DFT results

ΔSCF r2SCAN run on negatively charged NV center in cubic SiC strained by (+0.75%, +0.75%, +2%) finished: zero-phonon line = 0.9902 eV